compound & symmetry & system & theory & remark & result \\
\hline
monoclinic Ta$_2$Nb$_4$C$_3$ & C2/m & - & LDA & - & volume 13.5 Å³/atom \\
monoclinic Sn$_2$S$_3$Se & Cm & two-dimensional crystal, 4 layers & PBE+D3(BJ) & doubtful: the cell may not be fully relaxed & electron affinity 5.12 eV \\
tetragonal HfTiN$_2$ & P4/mmm & neutral $\mathrm{V_{N}}$ (next to 4 Hf and 2 Ti), 32-atom cell, from the pure elements & r²SCAN & - & formation energy 3.87 eV \\
Hf2ZrTiO8 & P-42m & - & PBE & - & density 7.890 g/cm³; mean distance to the nearest neighbour 2.005 Å; lattice constant a 5.079 Å; lattice constant c 5.092 Å; mean distance from Zr to its 4 nearest neighbours 2.119 Å; mean distance from Ti to its 4 nearest neighbours 1.870 Å \\